{"compound": "monoclinic KAsOF4", "space_group": "P21/c, #14", "method": "r2SCAN meta-GGA", "a-axis hole effective mass [m_e]": 9.2, "b-axis hole effective mass [m_e]": 11}
{"compound": "tetragonal Zn2SiSe4", "space_group": "I-42m, #121", "method": "r2SCAN meta-GGA", "effective hole mass parallel to the ab plane [m_e]": 1.2, "hole effective mass along the c axis [m_e]": 0.64}
{"compound": "Rb3RhF7", "space_group": "Cm", "method": "r2SCAN meta-GGA", "mh at 20° to the (100) plane normal [m_e]": 14, "b-axis hole effective mass [m_e]": 16, "hole effective mass mh* at 20° from [001] [m_e]": 38}
{"compound": "orthorhombic K5Li2NdF10", "space_group": "Pnma, #62", "method": "r2SCAN meta-GGA", "a-axis hole effective mass [m_e]": 7.9, "b-axis hole effective mass [m_e]": 35}
{"compound": "monoclinic NiFeS4", "space_group": "P21/c, #14", "method": "r2SCAN meta-GGA", "b-axis hole effective mass [m_e]": 1.1, "effective hole mass 17° away from the [10−1] direction [m_e]": 1.3, "effective hole mass 17° away from the [101] direction [m_e]": 2.4}
{"compound": "Li2TcF6", "space_group": "P42/mnm", "method": "r2SCAN meta-GGA", "effective hole mass parallel to the ab plane [m_e]": 6.0}
{"compound": "K2Ni2CoO6", "space_group": "C2/m", "method": "r²SCAN+U", "hole mass 11° off the a-axis [m_e]": 1.8, "b-axis hole effective mass [m_e]": 2.3, "hole effective mass at 11 degrees from the direction perpendicular to the ab plane [m_e]": 10}
{"compound": "hexagonal C4H12Cl4FeP", "space_group": "P63mc, #186", "method": "r²SCAN+rVV10", "effective hole mass parallel to the ab plane [m_e]": 5.4, "hole effective mass along the c axis [m_e]": 5.4}
{"compound": "triclinic K2Ni2HfSe4", "space_group": "P-1, #2", "method": "r2SCAN meta-GGA", "hole effective mass at 19° from the normal to the ac plane [m_e]": 0.27, "hole mass 5° off the a-axis [m_e]": 3.4, "hole effective mass at 2 degrees from the direction perpendicular to the ab plane [m_e]": 35}
{"compound": "orthorhombic Cs3Cu2Cl5", "space_group": "Pnma, #62", "method": "r²SCAN+rVV10", "b-axis hole effective mass [m_e]": 38}
{"compound": "monoclinic NaTcCl5", "space_group": "C2/c, #15", "method": "r²SCAN+rVV10", "[10−1] hole mass [m_e]": 1.6, "b-axis hole effective mass [m_e]": 1.7, "effective hole mass 10° away from the [101] direction [m_e]": 5.7}
{"compound": "orthorhombic RuOF2", "space_group": "Immm, #71", "method": "r²SCAN+rVV10", "b-axis hole effective mass [m_e]": 0.15, "hole effective mass along the c axis [m_e]": 16, "a-axis hole effective mass [m_e]": 20}